1. defect complex of an oxygen vacancy and an added fluorine atom near the a-HfO2/a-InGaZn4O7 heterointerface, 6.7 Å into the a-InGaZn4O7 from interface 1: HSE06 hybrid DFT (remark: one site in one model; a lower structure may be missing; not checked against measurements) binding energy (positive if bound) relative to a free F atom (Fermi level at the VBM of amorphous InGaZn4O7) 1.81 eV, binding energy (positive if bound) relative to a free F atom (Fermi level at mid-gap of amorphous InGaZn4O7) 3.05 eV, binding energy (positive if bound) relative to a free F atom (Fermi level at the CBM of amorphous InGaZn4O7) 4.28 eV
2. an N dangling bond (backed by two Si) with added F near the interface of Si4O5N2 on Si(001), 4.5 Å into the amorphous Si4O5N2 from interface 2: HSE06 hybrid DFT (remark: one site in one model; the site was built around H, so may be tight; a lower structure may be missing; not checked against measurements) binding energy (positive if bound) relative to a free F atom (charge 0 before and after) 2.84 eV, binding energy (positive if bound) relative to a free F atom (Fermi level at the VBM of Si) 2.50 eV, binding energy (positive if bound) relative to a free F atom (Fermi level at mid-gap of Si) 1.93 eV, binding energy (positive if bound) relative to a free F atom (Fermi level at the CBM of Si) 1.37 eV
3. Sn on Ga's site with added F near the interface of amorphous SiO2 on amorphous InGaZnO4 (model 2), 2.5 Å into the amorphous InGaZnO4 from interface 1: HISS (remark: one site in one model; includes a wider rearrangement of the stack; not checked against measurements) binding energy (positive if bound) relative to a free F atom (charge +1 before and after) -0.99 eV, binding energy (positive if bound) relative to a free F atom (Fermi level at mid-gap of amorphous InGaZnO4) 2.39 eV, binding energy (positive if bound) relative to a free F atom (Fermi level at the CBM of amorphous InGaZnO4) 4.16 eV
4. defect complex of an oxygen vacancy and an added fluorine atom near the a-Al2O3/a-In3GaZn2O8 heterointerface, 0.4 Å into the a-Al2O3 from interface 2: HSE06 hybrid DFT (remark: one site in one model; a nearby site is lower; a lower state of another sort isn't counted; includes a wider rearrangement of the stack; a lower structure may be missing; not checked against measurements) binding energy (positive if bound) relative to a free F atom (Fermi level at the VBM of amorphous In3GaZn2O8) 2.97 eV, binding energy (positive if bound) relative to a free F atom (Fermi level at mid-gap of amorphous In3GaZn2O8) 4.10 eV, binding energy (positive if bound) relative to a free F atom (Fermi level at the CBM of amorphous In3GaZn2O8) 5.23 eV
5. undercoordinated C site (three Si neighbors, one dangling bond) to which F has been added near the boundary between SiO2 and the polar planes of 4H-SiC, 0.9 Å from the SiO2/4H-SiC(000-1) C-face interface (interface 2), on the 4H-SiC side: HSE06 hybrid DFT (remark: one site in one model; the site was built around H, so may be tight; a lower structure may be missing; not checked against measurements) binding energy (positive if bound) relative to a free F atom (charge 0 before and after) 3.58 eV, binding energy (positive if bound) relative to a free F atom (Fermi level at the VBM of 4H-SiC) 3.58 eV, binding energy (positive if bound) relative to a free F atom (Fermi level at mid-gap of 4H-SiC) 3.58 eV, binding energy (positive if bound) relative to a free F atom (Fermi level at the CBM of 4H-SiC) 2.31 eV
6. As dangling bond (backed by one As, one Ga and one In) with added F near the interface of Al2O3 on As-terminated In0.5Ga0.5As(001), 0.9 Å below the upper Al2O3/As-terminated In0.5Ga0.5As(001) interface (interface 1), in the In0.5Ga0.5As: r2SCAN meta-GGA (remark: one site in one model; the carrier is trapped on other atoms nearby; the site was built around H, so may be tight; a lower structure may be missing; the passivant doesn't stay bonded at the defect; the defect moves or rebonds away from this site; not checked against measurements) binding energy (positive if bound) relative to a free F atom (charge 0 before and after) 5.11 eV
7. an O vacancy with added F near the interface of amorphous Al2O3 on amorphous InGaZnO4, 5.1 Å into the amorphous Al2O3 from interface 1: r2SCAN meta-GGA (remark: one site in one model; a nearby site is lower; a lower state of another sort isn't counted; a lower structure may be missing; not checked against measurements) binding energy (positive if bound) relative to a free F atom (Fermi level at the VBM of amorphous InGaZnO4) 4.73 eV, binding energy (positive if bound) relative to a free F atom (Fermi level at mid-gap of amorphous InGaZnO4) 5.48 eV, binding energy (positive if bound) relative to a free F atom (Fermi level at the CBM of amorphous InGaZnO4) 6.24 eV
8. Si dangling bond (backed by two Ge and one O) with added F near the interface of HfO2/SiO2 on Si0.75Ge0.25(001) strained to Si, Si0.75Ge0.25 side of interface 4, the lower (001) face of Si0.75Ge0.25 against SiO2, 0.4 Å in: r2SCAN meta-GGA (remark: one site in one model; the site was built around H, so may be tight; a lower structure may be missing; not checked against measurements) binding energy (positive if bound) relative to a free F atom (charge 0 before and after) 6.37 eV, binding energy (positive if bound) relative to a free F atom (Fermi level at the VBM of Si0.75Ge0.25) 6.37 eV, binding energy (positive if bound) relative to a free F atom (Fermi level at mid-gap of Si0.75Ge0.25) 6.37 eV, binding energy (positive if bound) relative to a free F atom (Fermi level at the CBM of Si0.75Ge0.25) 6.28 eV
9. SiO2 on Si(110), Si dangling bond (backed by three Si, a centre of the Pb family) with added F near the interface, 0.8 Å into the Si from interface 2: r2SCAN meta-GGA (remark: one site in one model; the site was built around H, so may be tight; a lower structure may be missing; not checked against measurements) binding energy (positive if bound) relative to a free F atom (charge 0 before and after) 5.52 eV, binding energy (positive if bound) relative to a free F atom (Fermi level at the VBM of Si) 5.52 eV, binding energy (positive if bound) relative to a free F atom (Fermi level at mid-gap of Si) 5.52 eV, binding energy (positive if bound) relative to a free F atom (Fermi level at the CBM of Si) 5.52 eV
10. F-decorated Ge dangling-bond defect (two Ge-Ge back bonds, one Ge-O back bond) close to the Ge(001)-Al2O3 interface, 0.8 Å inside the Ge from interface 1, where its top (001) surface meets Al2O3: HSE06 hybrid DFT (remark: one site in one model; the site was built around H, so may be tight; a lower structure may be missing; the passivant also bonds to other atoms; not checked against measurements) binding energy (positive if bound) relative to a free F atom (charge 0 before and after) 4.94 eV, binding energy (positive if bound) relative to a free F atom (Fermi level at the VBM of Ge) 4.94 eV, binding energy (positive if bound) relative to a free F atom (Fermi level at mid-gap of Ge) 4.71 eV, binding energy (positive if bound) relative to a free F atom (Fermi level at the CBM of Ge) 4.37 eV
11. nitrogen dangling bond (two silicon neighbors) with added fluorine close to the interface between Si3N4 and (001) silicon, 0.6 Å into the a-Si3N4 from interface 2: r2SCAN meta-GGA (remark: one site in one model; the site was built around H, so may be tight; a lower structure may be missing; not checked against measurements) binding energy (positive if bound) relative to a free F atom (Fermi level at the VBM of Si) 0.72 eV, binding energy (positive if bound) relative to a free F atom (Fermi level at mid-gap of Si) 0.34 eV, binding energy (positive if bound) relative to a free F atom (Fermi level at the CBM of Si) -0.04 eV
12. defect complex of an oxygen vacancy and an added fluorine atom near the a-Al2O3/a-SiO2 heterointerface, 0.6 Å into the a-Al2O3 from interface 1: r2SCAN meta-GGA (remark: one site in one model; includes a wider rearrangement of the stack; not checked against measurements) binding energy (positive if bound) relative to a free F atom (Fermi level at the CBM of amorphous Al2O3) 5.74 eV